Computed values

Q: What does PBEsol give for L12 ZrPt$_3$ in Pm$\bar{3}$m?
A: The density of states within about 0.2 eV of the Fermi level is 0.163 states/eV per atom, the mean Fermi velocity is 3.787 10⁵ m/s, the Drude plasma energy (mean over directions) is 2.348 eV and the resistivity times mean free path, ρλ (mean over directions) is 57.98 10⁻¹⁶ Ω m².